With OFR2, we obtain for the point defect Nb_Ta⁰ (site 2 of 2) in TaNbAsP [Pc, no. 7] (32 atoms/cell) a calculated HOMO-LUMO gap of 0.000 eV.